Computed values

amorphous Al2O3 with 7.2 OH groups/nm², surface Al atom (bonded to 5 O, and to O of the adsorbate; 1.8 Å below the adsorbate-free surface's top heavy atom) beside intact adsorbed Ti(OMe)4, coverage = 0.90/nm2; HSE06 ΔSCF on r2SCAN+rVV10 geometries (remark: its lab check passed, but had no case like this; one small patch, and a learned potential made the glass; the surface is metastable, as it has a lower form; its calibration, in a metal, may not carry over); Al 2p3/2 core-level binding energy (CLBE, from the surface's pre-adsorption vacuum level, aligned to one measured peak): 79.96 eV